Calculated properties

D88 Zr₅Si₃(101̄2) surface / r2SCAN / surface energy per unit area: 1.88 J m⁻²
Sc₅Co(041) surface (space group Cmcm) / r2SCAN / surface energy per unit area: 1.21 J m⁻²
LaTi2Ir2 (space group I4/mmm), (105) surface / r2SCAN / surface energy per unit area: 1.72 J m⁻²
Fe2Co13 (space group P-1), (120) surface / r2SCAN / surface energy per unit area: 2.43 J m⁻²